Simulation summary

rVV10 predicts that a neutral Mo interstitial in Ta3MoS7Se in R3m (36-atom cell) (remark: doubtful: the cells may differ in a second way, such as a distortion that only some of them made, so their differences needn't come from the stated change) has a greatest distance moved by any host atom of 3.319 Å.
r²SCAN predicts that a neutral Pt-on-Pd antisite in PtPdSi in P4/nmm (24-atom cell) has a greatest distance moved by any host atom of 0.042 Å.
r²SCAN predicts that a neutral O interstitial in LiSr2AgO4 in P4/mmm (32-atom cell) has a greatest distance moved by any host atom of 0.292 Å.
rVV10 predicts that a neutral Mn self-interstitial (Mn$_\text{i}$) in MnTi$_2$Te$_6$ in P$\bar{3}$m1 (cell size N$_{atoms}$ = 36) has a greatest distance moved by any host atom of 0.074 Å.
r²SCAN predicts that the neutral C interstitial (C$_\text{i}$) in CuTi$_3$ in Pm$\bar{3}$n (cell size N$_{atoms}$ = 32) has a greatest distance moved by any host atom of 0.441 Å.
r²SCAN gives the neutral N interstitial (N$_\text{i}$) in Zn$_8$Ni$_4$Y in C2/m (cell size N$_{atoms}$ = 26) a greatest distance moved by any host atom of 0.183 Å.
r²SCAN gives the neutral O interstitial (O$_\text{i}$) in CuSr$_2$ in C2/m (cell size N$_{atoms}$ = 36) a greatest distance moved by any host atom of 0.302 Å.
r²SCAN predicts that a neutral Rh self-interstitial (Rh$_\text{i}$) in CuRh$_2$Sr$_3$ in R$\bar{3}$c (cell size N$_{atoms}$ = 24) has a greatest distance moved by any host atom of 0.342 Å.
HSE06 predicts that a neutral O interstitial in RbLiTe in P4/nmm (48-atom cell) has a greatest distance moved by any host atom of 0.406 Å.
r²SCAN predicts that the neutral B interstitial (B$_\text{i}$) in SnTaSe$_2$ in P6$_3$/mmc (cell size N$_{atoms}$ = 32) (remark: doubtful: the cells may differ in a second way, such as a distortion that only some of them made, so their differences needn't come from the stated change) has a greatest distance moved by any host atom of 1.258 Å.
r²SCAN predicts that a neutral Pd self-interstitial (Pd$_\text{i}$) in HgPd$_5$Se in P4/mmm (cell size N$_{atoms}$ = 28) has a greatest distance moved by any host atom of 0.141 Å.
r²SCAN predicts that a neutral Mg self-interstitial (Mg$_\text{i}$) in BiPd$_5$Mg in P4/mmm (cell size N$_{atoms}$ = 28) has a greatest distance moved by any host atom of 0.176 Å.
r²SCAN predicts that the neutral H interstitial (H$_\text{i}$) in In$_2$Sc$_2$La$_2$O in I4/mmm (cell size N$_{atoms}$ = 35) has a greatest distance moved by any host atom of 0.160 Å.
GGA-PBEsol gives a neutral B-site vacancy (VB) (site 7 of 8) in Co$_3$Fe$_5$B$_8$ in Pm (cell size N$_{atoms}$ = 32) a greatest distance moved by any host atom of 0.058 Å.
r²SCAN gives the neutral C interstitial (C$_\text{i}$) in Ti$_4$SbN$_2$S in P$\bar{6}$m2 (cell size N$_{atoms}$ = 32) a greatest distance moved by any host atom of 0.278 Å.
r²SCAN gives a neutral Cs self-interstitial (Cs$_\text{i}$) in VCsN$_2$ in Fd$\bar{3}$m (cell size N$_{atoms}$ = 32) a greatest distance moved by any host atom of 1.113 Å.
r²SCAN gives a neutral Zn self-interstitial (Zn$_\text{i}$) in Zn$_7$Pt$_4$Ba$_3$ in P$\bar{1}$ (cell size N$_{atoms}$ = 28) a greatest distance moved by any host atom of 0.432 Å.
r²SCAN gives a neutral C vacancy in Si5C in P2/m (24-atom cell) a greatest distance moved by any host atom of 1.849 Å.
r²SCAN gives the neutral O interstitial (O$_\text{i}$) in ZnCu$_3$Te$_4$ in P$\bar{4}$3m (cell size N$_{atoms}$ = 32) a greatest distance moved by any host atom of 0.593 Å.
r²SCAN predicts that a neutral F self-interstitial (F$_\text{i}$) in RbClF in I4/mmm (cell size N$_{atoms}$ = 30) has a greatest distance moved by any host atom of 0.116 Å.
r²SCAN gives a neutral Sn-on-Sc antisite defect (SnSc) in Sn$_2$Cu$_4$Sc$_3$ in P31m (cell size N$_{atoms}$ = 27) a greatest distance moved by any host atom of 0.137 Å.
GGA-PBEsol predicts that the neutral H interstitial (H$_\text{i}$) in GaSnCsF$_6$ in P1 (cell size N$_{atoms}$ = 27) has a greatest distance moved by any host atom of 0.284 Å.
r²SCAN predicts that the neutral B interstitial (B$_\text{i}$) in Hf$_3$C$_2$Si in P6$_3$/mmc (cell size N$_{atoms}$ = 36) has a greatest distance moved by any host atom of 0.149 Å.
r²SCAN predicts that a neutral Ti-site vacancy (v$_\text{Ti}$) (14-fold site) in V$_7$Ti$_6$ in R$\bar{3}$m (cell size N$_{atoms}$ = 52) has a greatest distance moved by any host atom of 0.921 Å.
r²SCAN predicts that the neutral O interstitial (O$_\text{i}$) in V$_8$Ti$_5$ in R$\bar{3}$m (cell size N$_{atoms}$ = 52) has a greatest distance moved by any host atom of 0.502 Å.
GGA-PBEsol predicts that the neutral Xe interstitial (Xe$_\text{i}$) in VRb$_2$Br$_6$ in Fm$\bar{3}$m (cell size N$_{atoms}$ = 36) has a greatest distance moved by any host atom of 2.982 Å.
GGA-PBEsol predicts that a neutral Ge self-interstitial (Ge$_\text{i}$) in GeSi$_{13}$ in Cm (cell size N$_{atoms}$ = 28) has a greatest distance moved by any host atom of 0.189 Å.
r²SCAN predicts that a neutral Ga vacancy (site 3 of 4) in Ga2Al2N3As in P1 (32-atom cell) has a greatest distance moved by any host atom of 0.446 Å.
r²SCAN predicts that a neutral Zr self-interstitial (Zr$_\text{i}$) in Zr$_3$NO in R$\bar{3}$ (cell size N$_{atoms}$ = 30) has a greatest distance moved by any host atom of 1.672 Å.
r²SCAN gives a neutral N interstitial in Ta2V3Co in R-3m (24-atom cell) a greatest distance moved by any host atom of 0.393 Å.
r²SCAN predicts that a neutral C self-interstitial (C$_\text{i}$) in ordered Ge$_{1.5}$Si$_{3.5}$C in P3m1 (cell size N$_{atoms}$ = 36) (remark: doubtful: the cells may differ in a second way, such as a distortion that only some of them made, so their differences needn't come from the stated change) has a greatest distance moved by any host atom of 1.508 Å.
r²SCAN gives the neutral O interstitial (O$_\text{i}$) in RhBa$_2$ in P4$_2$/mnm (cell size N$_{atoms}$ = 24) a greatest distance moved by any host atom of 0.341 Å.